Calculated properties

Q: What does DFT-HSE06 give for NH₄CuCl₂ (#82)?
A: The theoretical band-gap energy is 3.66 eV.

Q: What does DFT-r2SCAN give for TaNbS (#129)?
A: The RMS Fermi velocity vF,rms is 3.40 10⁵ m/s.

Task: estimate the r2SCAN with spin-orbit coupling result for LiBa2LaPb2 (P-4m2).
Answer: band gap calculated with r2SCAN including spin-orbit coupling 0.00 eV and topologically nontrivial band gap (r2SCAN) 0.00 eV

Task: estimate the DFT-r2SCAN result for BaYCuAs₂ (#160).
Answer: cell volume per atom 25.1 Å^3/atom

Q: What does r2SCAN+rVV10 give for Pb₂InSe₂Br (#156)?
A: The ρ is 6.88 g cm⁻³, the decomposition energy ΔEd (compound minus competing phases) is 47 meV atom⁻¹ and the crystal binding energy relative to isolated atoms is 3.28 eV atom⁻¹.

Q: What does DFT-r2SCAN give for PdSeS (#19)?
A: The theoretical band-gap energy is 0.45 eV.
Measurements on PdSeS (PdS2 type) find a band gap of 0.65 eV.

Q: What does DFT-r2SCAN give for Sr3CaNb2O9 (P-3c1)?
A: The ρ is 5.06 g cm⁻³, the decomposition energy ΔEd (compound minus competing phases) is 11 meV atom⁻¹ and the crystal binding energy relative to isolated atoms is 6.29 eV atom⁻¹.

Q: What does DFT-PBEsol give for LiCaCd (#44)?
A: The theoretical band-gap energy is 0.00 eV.